graphite (C) (space group P63/mmc), neutral H interstitial, 36-atom cell; MS2; total spin moment ms of the cell: 0.985 μ_B; largest atomic spin magnetic moment: 0.124 μ_B
InGaN2 (space group P-4m2), neutral In vacancy, 32-atom cell; PBEsol; total spin moment ms of the cell: 3 μ_B; largest atomic spin magnetic moment: 0.423 μ_B
In2Al2AsSb3 (space group Pmm2), Ti substituting for In (next to 4 Sb), 12.5% Ti; PBEsol; total spin moment ms of the cell: 0.997 μ_B; largest atomic spin magnetic moment: 0.801 μ_B
LiZnPS4 (space group I-4, #82), Si_P, 1 in 5; r2SCAN; total spin moment ms of the cell: 0.969 μ_B; largest atomic spin magnetic moment: 0.096 μ_B
ordered In0.5Sc0.5N (space group Cm, #8), V_N⁰ (site 3 of 6), 36-atom cell; PBEsol; total spin moment ms of the cell: 1 μ_B; largest atomic spin magnetic moment: 0.061 μ_B
Cd2Sn2GeO8 (space group P-1, #2), vanadium-on-tin substitution, 1 in 4; r2SCAN; total spin moment ms of the cell: 1 μ_B; largest atomic spin magnetic moment: 1.017 μ_B
InGa5P5Sb (space group P3m1, #156), P_Ga⁰ (site 4 of 5), 36-atom cell; LDA; total spin moment ms of the cell: 0.009 μ_B; largest atomic spin magnetic moment: 0.000 μ_B
LiGeTaO5 (space group C2/c, #15), Bi_Ge, 1 in 4; PBEsol; total spin moment ms of the cell: 1 μ_B; largest atomic spin magnetic moment: 0.188 μ_B